First-principles data

Compound & Symmetry & System & Functional & Remark & Result \\
\hline
amorphous Ga-Zn-O with Ga:Zn = 5:1 & - & O atom (bonded to 3 Ga; 3.67 Å from the defect) at interstitial H (charge -1; as a hydroxyl; nearest metals Ga at 2.5 Å, Ga at 2.5 Å, Ga at 2.5 Å, Zn at 2.6 Å and Ga at 3.2 Å) & r2SCAN & such values missed their lab check; a learned potential made the glass; metals trap two of the electrons & quadrupole coupling C_Q of ¹⁷O 4.75 MHz; field-gradient asymmetry η 0.55 \\
post-reactive complex for WH$_3$Cl$_3$ + SiH$_4$ → WH$_4$Cl$_2$ + SiH$_3$Cl (ligand exchange, gas phase) & - & singlet & ωB97X-D3(BJ) & - & Si-Cl distance (bond that the reaction forms) 2.09 Å; Si-Cl Mayer bond order (bond that the reaction forms) 0.96 \\
amorphous In-Zn-O with In:Zn = 1:5 & - & O atom (bonded to 1 In and 3 Zn at 1.92 to 2.28 Å), defect-free, quenched sample 3 & HSE06 on r²SCAN geometries & such values missed their lab check; a learned potential made the glass & quadrupole coupling C_Q of ¹⁷O -2.25 MHz \\
amorphous Al$_2$O$_3$ bearing 7.2 fluorine atoms per square nanometer & - & surface F atom (bonded to Al, and to Mg of the adsorbate; 0.2 Å above the adsorbate-free surface's top heavy atom; one of 2 alike) beside intact adsorbed MgCp2, coverage 0.90 per nm² & PBEsol ΔSCF on r²SCAN+rVV10 geometries & its lab check passed, but had no case like this; one small patch, and a learned potential made the glass; the surface is metastable, as it has a lower form; partly dissociated, with a bond stretched by over 18%; a bond of the surface opens & core-level F 1s binding energy (from the vacuum level of the adsorbate-free surface, calibrated to one measured line) 692.85 eV \\
restructured a-Si$_3$N$_4$ with NH$_2$ and NH & - & one impact of a neutral 25 eV Ne atom, incident along the normal, on a line that passes 1.12 Å from N 4.2 Å below the top and 0.41 Å from Si 5.2 Å below the top, slab at 0 K, depths below the host's highest atom, negative above it & r²SCAN molecular dynamics & one trajectory, not a mean; a learned potential made the glass & distance from the projectile to its nearest atom (at 0.8 fs) 2.84 Å; distance from the projectile to its nearest atom (at 5 fs) 2.46 Å; distance from the projectile to its nearest atom (at 9.3 fs) 2.21 Å; distance from the projectile to its nearest atom (at 13.5 fs) 2.14 Å; distance from the projectile to its nearest atom (at 17.7 fs) 2.28 Å; distance from the projectile to its nearest atom (at 21.9 fs) 2.13 Å \\
wurtzite AlN & P63mc & Ca on Al's site next to Ca on Al's site, charge 0, spin 1, about C1 symmetry, nucleus: Al with 4 N at 1.85 to 1.90 Å, 3.45 Å from the atom with the most spin & HSE06 & the isotropic part lacks core polarization & principal ²⁷Al hyperfine value (smallest in size) -14.4 MHz; principal ²⁷Al hyperfine value (middle in size) -15.3 MHz; principal ²⁷Al hyperfine value (largest in size) -15.7 MHz \\
a-InGaZnO$_4$ surface with an areal OH density of 6.9 × 10¹⁴ cm⁻² & - & reaction OH* + EtOH → OEt* + H2O (surface group's replacement), 1.16 nm² cell & HSE06-D3(BJ)//r²SCAN+rVV10 & one patch of a glass that a learned potential made & lowest unoccupied level of the slab (after the step, with any gaseous product gone, relative to vacuum) -3.27 eV \\
GaN(10$\bar{1}$0) slab with a single H adsorbed on every top-layer N and a single NH$_2$ on every top-layer Ga & - & band of the bend of NH bonded to three Ga (12 modes per cell), 1.0 nm² cell & rev-vdW-DF2 & not checked against measurements & infrared intensity (per cell, field normal to the surface) 0.6 km/mol \\
HBr-adsorbed rutile TiO$_2$(110) (surface density 3.5 HBr nm⁻², no preadsorbed species) & - & 1.15 nm² cell & r²SCAN+rVV10 & a rebuilt layer, which a real surface needn't reach; sensitive to the slab's thickness & number of broken back bonds in the cell 3 \\
HfZrO4 & Pc & W on Hf's site next to a vacancy of Zr, polar orthorhombic phase, Hf and Zr in alternate (001) planes, charge -3, spin 1/2, about C1 symmetry, nucleus: Zr with 7 O at 2.04 to 2.25 Å, 3.47 Å from the atom with the most spin & PBEsol on HSE06 geometries & not checked against measurements & quadrupole coupling eQVzz/h of ⁹¹Zr 17.3 MHz \\
tetragonal (P42/nmc) HfO$_2$ co-doped with 12.5 at.% Y and 6.25 at.% Mo (cation basis) & - & stress-free, one quasi-random Hf26Y4Mo2O64 cell & r2SCAN & the same calculation in r2SCAN+rVV10 missed its lab check; the tetragonal cell is distorted, and is tetragonal only on average & mean static permittivity (at fixed strain) 30.7; lowest principal static permittivity (at fixed strain) 23.4; middle principal static permittivity (at fixed strain) 32.4; highest principal static permittivity (at fixed strain) 36.1 \\
hafnium disilicide & Cmcm & vacancy–nitrogen defect pair (V$_{\mathrm{Hf}}$–N$_{\mathrm{i}}$) & r2SCAN & - & relaxation volume (216-site supercell) -2.2 Å³; distance from the defect atom to the nearest Si atom 1.77 Å; distance from the N defect atom to the center of the vacant site 1.65 Å; Bader charge of the N defect atom -2.38 e \\